According to DFT-LDA, a sheet of NbSnPtSe2S4 (remark: doubtful: it includes the strain energy of another functional's geometry) has an energy of mixing from NbSnPtS6 and NbSnPtSe6 as such sheets of 10.52 meV/atom.